{"compound": "indium gallium zinc oxide", "space_group": "P2/m, No. 10", "system": "Sn_{In}–Zn_{Ga} center, cations ordered, energetically most favourable configuration at each charge", "method": "HSEsol", "remark": "not checked against measurements", "relaxation volume (charge 0) [Å³]": 1.1, "slope of the formation energy with tensile biaxial strain in the (001) plane (charge 0) [meV/%]": 20, "slope of the formation energy with tensile strain under uniaxial stress along [100] (charge 0) [meV/%]": 15}
{"compound": "the gas-phase dissociative ionization e⁻ + N2H2 → N2H + H⁺ + 2 e⁻", "system": "parent molecule: diazene", "method": "ωB97M-V//ωB97X-D3(BJ)", "thermochemical threshold energy at 0 K [eV]": 16.09}